Calculated properties

1. GeSi2 (space group P-3m1): PBEsol refractive index by PBEsol's electronic permittivity 3.93, lowest phonon that joins the band edges 10.0 meV